Computed values

Within SevenNet-0 (machine-learned potential), GaAl5SbAs5 in P3m1 (-3% (0001) biaxial strain) (remark: without LO-TO splitting) is found to have a highest zone-center phonon of 344 cm⁻¹.

HfAl2Mn3 in P4/mmm (+1.8% shear strain between [100] and [001]) was studied in MACE-MPA-0 (machine-learned potential), where its lowest optical phonon at the zone centre (negative if imaginary) equals 107.2 cm⁻¹.

Y6CrIn2N3 in C2/m was studied in DFT-PBEsol, where its magnetic moment equals 0.36 μB per atom.

Within DFT-r2SCAN, TiAl3-type VPd3 (+1% (001) biaxial strain) is found to have a magnetic moment of 0.34 μB per atom.

Within DFT-HSE06, SrCaPb2TeSeS2 in Pm is found to have a mean distance from S to its 6 nearest neighbours of 3.015 Å and a mean distance from Se to its 6 nearest neighbours of 3.122 Å.

Within DFT-PBEsol, Ga3Al3Sb4As2 in P3m1 is found to have a lowest optical phonon at the zone centre (negative if imaginary) of 30.33 cm⁻¹, a mean lattice thermal conductivity at 300 K of 21.64 W/(m K), a lattice thermal conductivity across the c axis at 300 K of 24.50 W/(m K) and a mean lattice thermal conductivity at 300 K with a single isotope of each element of 21.96 W/(m K).

Mg2HgZnTe4 in Pmm2 was studied in DFT-PBEsol (remark: doubtful), where its mean electronic relative permittivity equals 8.389 and its long-wavelength refractive index (mean over directions) equals 2.896.

Within PET-OMat-S (machine-learned potential), Au4SnSb in P4/mmm (remark: without LO-TO splitting) is found to have a highest zone-center phonon of 138 cm⁻¹.

SrMgS2 in P4/mmm was studied in RPA@r²SCAN, where its formation energy equals -1.99 eV per atom.

Within rev-vdW-DF2, VMo2W3 in P4/mmm is found to have a computed band gap of 0.00 eV.

Within DFT-HSE06, Zr4CN in Cmmm (-2% (010) biaxial strain) is found to have a density of states within about 0.2 eV of the Fermi level of 0.434 states/eV per atom, an energy relative to the unstrained cell of 17.53 meV/atom and a mean in-plane stress, positive in tension of -8.844 GPa.

Within DFT-r2SCAN, BaAgGa3 in I-4m2 (same cell size and shape as BaMgGa3) is found to have a lowest optical phonon at the zone centre (negative if imaginary) of 52.10 cm⁻¹.

Within mBEEF, Hf2S in P63/mmc (-1.2% (10-10) biaxial strain) is found to have an energy relative to the unstrained cell of 4.480 meV/atom and a mean in-plane stress, positive in tension of -3.226 GPa.

Within DFT-PBEsol, NbAu in Cmme is found to have a formation energy of -0.14 eV per atom.

Within DD-r²SCANH, YScV2O8 in I-4 (+1.5% (001) biaxial strain) is found to have a computed band gap of 4.61 eV.

MgCdZnO3 in P3m1 (uniaxial strain ∥ [1-100]: +1.5%, transverse dimensions constant) was studied in DFT-HSE06, where its computed band gap equals 1.98 eV.

Within DFT-PBEsol, KNa2TlBrCl3 in Pm (-3% (001) biaxial strain) is found to have a lowest optical phonon at the zone centre (negative if imaginary) of 44.89 cm⁻¹.

BaAg2SiSe4 in I-42m (+1.5% biaxial (001) strain at constant perpendicular cell length) was studied in HISS, where its computed smallest direct gap equals 2.329 eV, its energy relative to the unstrained cell equals 4.375 meV/atom and its mean in-plane stress, positive in tension equals 1.699 GPa.

Pb2P2Te5 in P-3m1 was studied in sX-LDA, where its volume equals 27.9 Å³ per atom.

Within DFT-HSE06, MgCd3HgO5 in P1 is found to have an electron effective mass of 0.19 electron masses.

Within DFT-PBEsol, Rb5TlC2O6F2 in Pm is found to have a computed band gap of 3.74 eV.

Within DFT (LDA), Mg2Zn2SeTe3 in P-4m2 is found to have a bulk modulus of 49 GPa.

Co2PtNi in I4/mmm (-3% biaxial (100) strain at constant perpendicular cell length) was studied in HISS, where its density of states within about 0.2 eV of the Fermi level equals 0.430 states/eV per atom, its spin polarisation near the Fermi level equals -57.93 %, its largest spin moment on one atom equals 2.392 μB, its energy relative to the unstrained cell equals 24.01 meV/atom and its mean in-plane stress, positive in tension equals -9.863 GPa.

LaRhNiGa2 in I-4m2 was studied in rVV10, where its density of states within about 0.2 eV of the Fermi level equals 0.762 states/eV per atom.

Within r²SCAN+D4, matlockite-type BaFCl in P4/nmm (+2.4% shear strain between [001] and [110]) is found to have a static dielectric constant of 8.1.

BSi2As in I-42d (+1.5% (001) biaxial strain) was studied in PET-MAD-S 1.6+D3(BJ) (machine-learned potential), where its energy relative to the unstrained cell equals 4.159 meV/atom and its mean in-plane stress, positive in tension equals 2.751 GPa.

Within DFT-PBEsol, CsZnAs in P-6m2 is found to have an electron effective mass of 0.05 electron masses.

Within DFT-r2SCAN, SrBiAsO6 in P312 is found to have a computed band gap of 2.21 eV.

Within DFT-PBEsol, AgCuAl2Te4 in I-4 (remark: without LO-TO splitting) is found to have a highest zone-center phonon of 317 cm⁻¹.

Within PBEsol+DMFT, CrWSi4 in F222 is found to have a computed band gap of 0.00 eV.

Within PBEsol+D3(BJ), SrHN in I4mm is found to have a mean electronic relative permittivity of 4.663, a long-wavelength refractive index (mean over directions) of 2.159 and a birefringence (extraordinary less ordinary index) of -0.114.

Ca2MgS3 in P-3m1 was studied in DFT-PBEsol, where its bulk modulus equals 66 GPa.